{"formula": "junction between ZnO and MgₓZn₁₋ₓO (x = 0.375) on ZnO(0001)", "xc": "HSE06 + SOC", "electron barrier from the first layer into the second [eV]": 0.509, "calculated first layer's gap [eV]": 2.47, "calculated second layer's gap [eV]": 3.34}
{"formula": "junction between In₀.₃₇₅Ga₀.₆₂₅As₀.₆₂₅P₀.₃₇₅ and AlAs₁₋ₓPₓ (x = 0.1875) on GaAs(001)", "xc": "HSE06 + SOC", "electron barrier from the first layer into the second [eV]": 0.137, "hole barrier from the first layer into the second [eV]": 0.571, "calculated first layer's gap [eV]": 1.25, "calculated second layer's gap [eV]": 1.96}
{"formula": "junction between In₀.₄₃₇₅Ga₀.₅₆₂₅As₀.₄₃₇₅Sb₀.₅₆₂₅ and InₓAl₁₋ₓSb (x = 0.25) on InAs(001)", "xc": "HSE06 + SOC", "electron barrier from the first layer into the second [eV]": 0.897, "hole barrier from the first layer into the second [eV]": 0.0222, "calculated first layer's gap [eV]": 0.307, "calculated second layer's gap [eV]": 1.23}
{"formula": "Si0.03125Ge0.96875/ZnSe0.5625Te0.4375 on In0.125Ga0.875As(110)", "xc": "HSE06 + SOC", "remark": "this method failed a lab check: barrier for electrons", "electron barrier from the first layer into the second [eV]": 0.447}
{"formula": "junction between CdTe and CdₓMg₁₋ₓTe (x = 0.875) on CdTe(110)", "xc": "HSE06 + SOC", "electron barrier from the first layer into the second [eV]": 0.104, "hole barrier from the first layer into the second [eV]": 0.0768, "calculated first layer's gap [eV]": 1.27, "calculated second layer's gap [eV]": 1.45}
{"formula": "junction between Si₁₋ₓSnₓ (x = 0.125) and Si on Si(001)", "xc": "HSE06 + SOC", "electron barrier from the first layer into the second [eV]": 0.0326, "hole barrier from the first layer into the second [eV]": 0.490, "calculated first layer's gap [eV]": 0.600, "calculated second layer's gap [eV]": 1.12}
{"formula": "In0.375Ga0.625As0.875Sb0.125/In0.25Al0.75As0.4375Sb0.5625 on InP(001)", "xc": "HSE06 + SOC", "electron barrier from the first layer into the second [eV]": 0.900, "hole barrier from the first layer into the second [eV]": -0.0505, "calculated first layer's gap [eV]": 0.502, "calculated second layer's gap [eV]": 1.35}
{"formula": "In0.5Ga0.5As/In0.9375Ga0.0625P on InP(001)", "xc": "HSE06 + SOC", "electron barrier from the first layer into the second [eV]": 0.296, "hole barrier from the first layer into the second [eV]": 0.417, "calculated first layer's gap [eV]": 0.652, "calculated second layer's gap [eV]": 1.36}
{"formula": "junction between Si₁₋ₓGeₓ (x = 0.5625) and Si₁₋ₓGeₓ (x = 0.1875) on Si₀.₇₅Ge₀.₂₅(001)", "xc": "HSE06 + SOC", "electron barrier from the first layer into the second [eV]": -0.210, "hole barrier from the first layer into the second [eV]": 0.363, "calculated first layer's gap [eV]": 0.854, "calculated second layer's gap [eV]": 1.01}
{"formula": "junction between HgₓCd₁₋ₓTe (x = 0.6875) and Hg₀.₃₇₅Cd₀.₆₂₅S₀.₂₅Te₀.₇₅ on CdTe(110)", "xc": "HSE06 + SOC", "electron barrier from the first layer into the second [eV]": 0.0610, "hole barrier from the first layer into the second [eV]": 0.211, "calculated first layer's gap [eV]": 0.107, "calculated second layer's gap [eV]": 0.378}
{"formula": "junction between β-(AlₓGa₁₋ₓ)₂O₃ (x = 0.125) and β-(AlₓGa₁₋ₓ)₂O₃ (x = 0.75) on β-Al₁.₂₅Ga₀.₇₅O₃(2̄01)", "xc": "a dielectric-dependent hybrid + SOC", "electron barrier from the first layer into the second [eV]": 1.10, "calculated first layer's gap [eV]": 5.50, "calculated second layer's gap [eV]": 6.98}
{"formula": "junction between Ge₁₋ₓSnₓ (x = 0.125) and Si₁₋ₓGeₓ (x = 0.65625) on Si₀.₃₇₅Ge₀.₆₂₅(001)", "xc": "HSE06 + SOC", "electron barrier from the first layer into the second [eV]": 0.00761, "hole barrier from the first layer into the second [eV]": 0.608, "calculated second layer's gap [eV]": 0.937}
{"formula": "In0.1875Ga0.8125As0.625Sb0.375/AlAs0.4375Sb0.5625 on InP(001)", "xc": "HSE06 + SOC", "electron barrier from the first layer into the second [eV]": 0.589, "hole barrier from the first layer into the second [eV]": 0.339, "calculated first layer's gap [eV]": 0.552, "calculated second layer's gap [eV]": 1.48}
{"formula": "junction between InₓGa₁₋ₓAs (x = 0.375) and In₀.₁₈₇₅Al₀.₂₅Ga₀.₅₆₂₅P on In₀.₁₂₅Al₀.₈₇₅As(001)", "xc": "HSE06 + SOC", "electron barrier from the first layer into the second [eV]": 0.454, "hole barrier from the first layer into the second [eV]": 0.511, "calculated first layer's gap [eV]": 0.788, "calculated second layer's gap [eV]": 1.75}
{"formula": "junction between GaAs₁₋ₓPₓ (x = 0.0625) and AlₓGa₁₋ₓAs (x = 0.8125) on GaAs(001)", "xc": "HSE06 + SOC", "electron barrier from the first layer into the second [eV]": 0.158, "hole barrier from the first layer into the second [eV]": 0.455, "calculated first layer's gap [eV]": 1.35, "calculated second layer's gap [eV]": 1.97}
{"formula": "In0.3125Ga0.6875As/In0.3125Ga0.6875As0.1875P0.8125 on In0.25Ga0.75As(001)", "xc": "HSE06 + SOC", "electron barrier from the first layer into the second [eV]": 0.451, "hole barrier from the first layer into the second [eV]": 0.255, "calculated first layer's gap [eV]": 0.809, "calculated second layer's gap [eV]": 1.52}
{"formula": "junction between HgₓCd₁₋ₓTe (x = 0.6875) and CdS₁₋ₓTeₓ (x = 0.9375) on CdTe(001)", "xc": "HSE06 + SOC", "electron barrier from the first layer into the second [eV]": 0.730, "hole barrier from the first layer into the second [eV]": 0.337, "calculated first layer's gap [eV]": 0.105, "calculated second layer's gap [eV]": 1.17}
{"formula": "junction between InₓGa₁₋ₓAs (x = 0.5) and AlAs on AlAs(001)", "xc": "HSE06 + SOC", "electron barrier from the first layer into the second [eV]": 0.483, "hole barrier from the first layer into the second [eV]": 0.743, "calculated first layer's gap [eV]": 0.767, "calculated second layer's gap [eV]": 1.99}
{"formula": "junction between In₀.₆₂₅Ga₀.₃₇₅As₀.₈₁₂₅P₀.₁₈₇₅ and In₀.₄₃₇₅Al₀.₅₆₂₅As₀.₇₅P₀.₂₅ on InP(001)", "xc": "HSE06 + SOC", "electron barrier from the first layer into the second [eV]": 0.680, "hole barrier from the first layer into the second [eV]": 0.264, "calculated first layer's gap [eV]": 0.725, "calculated second layer's gap [eV]": 1.67}
{"formula": "junction between In₀.₁₂₅Ga₀.₈₇₅As₀.₆₂₅Sb₀.₃₇₅ and In₀.₃₇₅Ga₀.₆₂₅As₀.₅₆₂₅Sb₀.₄₃₇₅ on InP(001)", "xc": "HSE06 + SOC", "electron barrier from the first layer into the second [eV]": -0.0363, "hole barrier from the first layer into the second [eV]": -0.137, "calculated first layer's gap [eV]": 0.596, "calculated second layer's gap [eV]": 0.423}
{"formula": "junction between Al₀.₀₆₂₅Ga₀.₉₃₇₅As₀.₅₆₂₅Sb₀.₄₃₇₅ and In₀.₂₅Ga₀.₇₅As₀.₇₅Sb₀.₂₅ on InP(001)", "xc": "HSE06 + SOC", "electron barrier from the first layer into the second [eV]": -0.285, "hole barrier from the first layer into the second [eV]": 0.0547, "calculated first layer's gap [eV]": 0.764, "calculated second layer's gap [eV]": 0.534}
{"formula": "junction between Si₀.₅Ge₀.₄₃₇₅Sn₀.₀₆₂₅ and Si on Si₀.₇₅Ge₀.₂₅(001)", "xc": "HSE06 + SOC", "electron barrier from the first layer into the second [eV]": -0.288, "hole barrier from the first layer into the second [eV]": 0.531, "calculated first layer's gap [eV]": 0.719, "calculated second layer's gap [eV]": 0.961}
{"formula": "junction between β-(AlₓGa₁₋ₓ)₂O₃ (x = 0.125) and β-(AlₓGa₁₋ₓ)₂O₃ (x = 0.625) on β-AlGaO₃(010)", "xc": "a dielectric-dependent hybrid + SOC", "electron barrier from the first layer into the second [eV]": 1.10, "calculated first layer's gap [eV]": 5.47, "calculated second layer's gap [eV]": 6.67}
{"formula": "junction between In₀.₅₆₂₅Al₀.₃₁₂₅Ga₀.₁₂₅As and InₓAl₁₋ₓP (x = 0.5625) on InP(001)", "xc": "HSE06 + SOC", "electron barrier from the first layer into the second [eV]": 0.403, "hole barrier from the first layer into the second [eV]": 0.367, "calculated first layer's gap [eV]": 1.07, "calculated second layer's gap [eV]": 1.84}